GaN(0001) with Cl at three quarters of a monolayer relative to the top Ga layer, etch step *GaCl + HF(g) → *GaCl-F + H (on 1 N) (HF splitting its H-F bond), at a site where one Ga atom starts bonded to N at 1.94, N at 1.95, N at 1.97, Cl at 2.17 Å, 1.05 nm² cell / r2SCAN+rVV10 (remark: the polar slab has an unscreened field; the saddle covers only a later part of the step) / Ga-F separation at the saddle point (bond formed in the reaction): 1.87 Å / fluorine-hydrogen distance in the transition-state geometry, for the bond that breaks: 1.18 Å / lower limit of the imaginary vibrational frequency at the transition state: 822 cm-1